{"compound": "monoclinic ZrO2", "space_group": "#14", "system": "pair made of an oxygen monovacancy and scandium incorporated on the zirconium sublattice, charge 0, spin 1/2, on the O site with 3 Zr at a mean 2.09 Å, about C1 symmetry, nucleus: Zr with 6 O at 2.04 to 2.26 Å, 3.45 Å from the atom with the most spin", "method": "DD-PBE0 on HSE06 geometries", "remark": "hardly checked against measurements for such a metal; the orbital term is left out, and may be large; the isotropic part lacks core polarization", "⁹¹Zr anisotropic hyperfine coupling constant b (A∥ = a + 2b) [MHz]": -11.4}
{"compound": "HfZrO4", "space_group": "Pc", "system": "C on O's site next to C on O's site, polar orthorhombic phase, Hf and Zr in alternate (001) planes, charge +1, spin 1/2, on the O site with 2 Hf and 2 Zr at a mean 2.19 Å and the O site with 2 Hf and 2 Zr at a mean 2.19 Å, about C1 symmetry, nucleus: Zr with 6 O at 1.97 to 2.43 Å and 2 C at 2.28 to 2.32 Å, 2.28 Å from the atom with the most spin", "method": "DD-PBE0 on HSE06 geometries", "remark": "hardly checked against measurements for such a metal; this charge is never the stable one; the orbital term is left out, and may be large; the isotropic part lacks core polarization", "⁹¹Zr anisotropic hyperfine coupling constant b (A∥ = a + 2b) [MHz]": -6.54}